We ran PBEsol on HSE06 geometries on a carbon–zinc defect pair (C(Al)–Zn(Al)) in α-Al2O3 (space group R-3c) (charge +1, spin 1/2, about C1 symmetry, nucleus: O with 2 Al at 1.83 to 1.91 Å and 1 Zn at 1.94 Å, with the most spin) and found that its Fermi contact hyperfine coupling a_iso of ¹⁷O is -24.2 MHz, its ¹⁷O anisotropic hfi parameter (A∥ − a)/2 is -84.2 MHz, its eQV_zz/h at the ¹⁷O nucleus is -8.54 MHz and its spin density integrated over the atom's Voronoi cell is 0.546 electrons.
We ran DD-PBE0 on HSE06 geometries on a nitrogen–zinc defect pair (N(O)–Zn(Sn)) in tetragonal rutile SnO2 (charge -2, spin 1/2, about C2v symmetry, nucleus: O with 2 Sn at 1.98 to 2.00 Å and 1 Zn at 2.14 Å, 2.95 Å from the atom with the most spin, mean of 4 alike) and found that its Fermi contact hyperfine coupling a_iso of ¹⁷O is -0.84 MHz, its ¹⁷O anisotropic hfi parameter (A∥ − a)/2 is -1.31 MHz and its spin density integrated over the atom's Voronoi cell is 0.005 electrons.